| formula | symmetry | system | theory | remark | calculated band gap [eV] | experimental value |
|---|---|---|---|---|---|---|
| γ-CuCl | - | - | DFT (PBE) | doubtful: the cells may differ in a second way, such as a distortion that only some of them made, so their differences needn't come from the stated change | 0.53 | band gap 3.3 eV |
| GaNbC₂ (101̄0) | P6₃mc | 5.9 Å film | DFT (PBE) | - | 0.23 | - |